Q: What does RPA@PBEsol give for LiMgPdSn-type MnFeCoSi (remark: doubtful: it includes the strain energy of another functional's geometry)?
A: The ΔE_mix vs. F-43m Mn₂CoSi and F-43m Fe₂CoSi is -5.515 meV atom⁻¹.